formula	system	functional	remark	result
CoCl$_2$/SiH$_3$CH$_3$ thermal ALD of CoSi$_2$ (CoCl$_2$ dosed first) on Si-terminated CoSi$_2$(111)	doses: 10 Pa for 2 s then 100 Pa for 10 s, with 5 s purges	a mean-field microkinetic model on rev-vdW-DF2 (worse than guessing on published processes)	this model missed its lab check; growth from the precursor alone may be false; some by-products' volatility is assumed; saturation is unsure, as dense layers rebuild the surface; self-limited growth, off the film's composition, with solid C favoured; the amount may depend on the film's assumed reach	net areal density of Co atoms added per cycle at 300 °C 28 atoms/nm²; net areal density of Si atoms added per cycle at 300 °C 29 atoms/nm²
thermal atomic layer deposition of CoSi from CoCl$_2$, followed by SiCl$_4$ and then H$_2$, on the mixed Co/Si-terminated CoSi(100) surface	doses: 10 Pa for 2 s then 100 Pa for 10 s then 100 Pa for 10 s, with 5 s purges	a mean-field microkinetic model on rev-vdW-DF2 (worse than guessing on published processes)	this model missed its lab check; growth from the precursor alone may be false; some by-products' volatility is assumed; whether it grows is reversed if a metal atom can join or leave the film with one halogen; unlimited, CVD-like growth from an endless supply of gas, off the film's composition	net areal density of Co atoms added per cycle at 400 °C 6.5 atoms/nm²; net areal density of Si atoms added per cycle at 400 °C 0.00 atoms/nm²